{"formula": "Ti-Mo-Co compound Ti6MoCo5", "sg": "Immm", "xc": "DFT (r2SCAN)", "magnetic moment on the molybdenum atom [Bohr magnetons]": 0.06}
{"formula": "ScZrSi", "sg": "P4/nmm", "xc": "DFT (r2SCAN)", "avg. Bader vol. (Sc) [Å³]": 12.6, "avg. Bader vol. (Zr) [Å³]": 18.1, "avg. Bader vol. (Si) [Å³]": 30.8}
{"formula": "actinium manganese indium oxide (Ac2MnInO6)", "sg": "C2/m", "xc": "r²SCAN+U", "spin splitting between the valence band edges [eV]": 1.53, "energy separation between the spin-up and spin-down conduction band minima [eV]": 1.73}
{"formula": "ZnFeGeO4", "sg": "P4122", "xc": "hybrid DFT (HSE06)", "calculated band-gap energy [eV]": 2.0}
{"formula": "rubidium scandium uranium sulfide (Rb2Sc2US6)", "sg": "C2/m", "xc": "r²SCAN+rVV10 shifted to the HSE06 gap", "refractive index at 589 nm normal to the ab plane": 2.07, "refractive index n at 32° from [100] (λ = 589 nm)": 2.30, "refractive index n at 32° from [010] (λ = 589 nm)": 2.32}
{"formula": "magnesium hafnium oxide (MgHfO3)", "sg": "R3c", "xc": "DFT (r2SCAN)", "second-order elastic constant C11 [GPa]": 315, "second-order elastic constant C12 [GPa]": 125, "second-order elastic constant C13 [GPa]": 101, "second-order elastic constant C33 [GPa]": 273, "second-order elastic constant C44 [GPa]": 102, "second-order elastic constant C14 [GPa]": 4.6}
{"formula": "Mg2SnS4", "sg": "P4122", "xc": "DFT (r2SCAN)", "Sn 5s orbital occupancy per atom": 1.2, "occupied Sn 5s band center relative to the valence band maximum [eV]": -7.64, "Sn 5p orbital occupancy per atom": 2.0, "S 3p orbital occupancy per atom": 5.0, "occupied S 3p band center relative to the valence band maximum [eV]": -1.75}
{"formula": "strontium terbium protactinium phosphide (Sr2TbPaP4)", "sg": "P2/m", "xc": "r²SCAN+rVV10", "electron DOS effective mass [m_e]": 0.50, "300 K effective density of conduction-band states NC [cm^-3]": 8.8e+18, "gap to the next-higher conduction band [eV]": 0.04, "hole mass [m_e]": 0.48, "valence band DOS mass [m_e]": 0.65, "effective valence band density of states (300 K) [cm^-3]": 1.3e+19}
{"formula": "InGa4", "sg": "I4/mmm", "xc": "DFT (r2SCAN)", "V/N [Å^3/atom]": 20}
{"formula": "Ca-Ni-Ga compound CaNi6Ga4", "sg": "P-6m2", "xc": "DFT (r2SCAN)", "ε2 at 0.5 eV excluding the intraband (Drude) term": 81, "ε2 at 0.75 eV excluding the intraband (Drude) term": 50, "ε2 at 1 eV excluding the intraband (Drude) term": 39, "ε2 at 1.25 eV excluding the intraband (Drude) term": 35, "ε2 at 1.5 eV excluding the intraband (Drude) term": 26, "ε2 at 2 eV excluding the intraband (Drude) term": 17}
{"formula": "AgMgPt2O6", "sg": "Cmmm", "xc": "r²SCAN shifted to the HSE06 gap", "n∞": 2.70, "high-frequency dielectric constant": 7.28, "index of refraction n for 589 nm light": 2.82, "optical anisotropy Δn in the long-wavelength limit": 0.038, "birefringence at a wavelength of 589 nm": 0.198, "photon energy hν at the 1 per micron onset of direct absorption [eV]": 1.81}
{"formula": "Pd-Pt-Au compound Pd3Pt3Au2", "sg": "C2/m", "xc": "DFT (r2SCAN)", "V/N [Å^3/atom]": 16}